Simulation summary

According to HSE06, the (B_{Si} + Mg_{Si}) complex in α-quartz SiO2 (-2 charge state, S = 1/2, symmetry close to C1) has a total spin-up minus spin-down population of the B atoms of -0.01 electrons, a total spin-up minus spin-down population of the Mg atoms of 0.00 electrons, a total spin-up minus spin-down population of the O atoms of 1.01 electrons and a total spin-up minus spin-down population of the Si atoms of 0.00 electrons.

At the HSE06 level, B_{Ge} in α-quartz GeO2 (P3121, trigonal) (0 charge state, S = 1/2, symmetry close to C1) shows a total spin-up minus spin-down population of the B atoms of 0.00 electrons, a total spin-up minus spin-down population of the Ge atoms of -0.01 electrons and a total spin-up minus spin-down population of the O atoms of 1.01 electrons.